Task: estimate the ωB97X-D3(BJ) result for the formation of RuH(PH2)(CO)4 from Ru(CO)4 and PH3 by gas-phase oxidative addition.
Answer: Hirshfeld stockholder charge of the first reactant's ruthenium atom 0.13 e, length of the phosphorus–hydrogen bond that reacts in the second reactant 1.42 Å, P–H Mayer bond order in the second reactant (reacting bond) 0.98 and P Hirshfeld charge (reactant 2) 0.02 e